formula  symmetry  case  functional  remark  result
Mo3Co3Al2(10-10) surface  R32, No. 155  8.0 Å film  PBEsol  -  density of states N(E) averaged over approximately EF ± 0.2 eV 1.083 states/eV per atom
SrMgGe(001) surface  Pnma, No. 62  4.2 Å film  r2SCAN+D3(BJ)  -  surface energy 0.8 J/m2
Sr2MoAlO6  Fm-3m, No. 225  -  TM  -  density of states N(E) averaged over approximately EF ± 0.4 eV 0.307 states/eV per atom; spin polarization near the Fermi level 78.43 %; largest on-site spin moment 0.829 μB
BaSrMgPd  R3m  (11-20) surface, 11.4 Å film  MACE-MPA-0 (machine-learned potential)  -  surface energy 0.4 J/m2
RbAuS2O8  P-1  -  r2SCAN  doubtful  calculated largest Eg near the Fermi energy 3.076 eV
delta-Al3Ni2  -  substitutional tin on the aluminum site (11-fold site), 1 in 18  r2SCAN+SOC  -  density of states N(E) averaged over approximately EF ± 0.4 eV 0.253 states/eV per atom
BaCaCdAsBi  Cmc21  (110) surface, 8.9 Å film  HSE06  -  calculated bandgap energy 1.2 eV
LaYPt2(010) surface  Amm2, No. 38  7.6 Å film  HSE06  doubtful: it includes the strain energy of another functional's geometry  surface energy 1.2 J/m2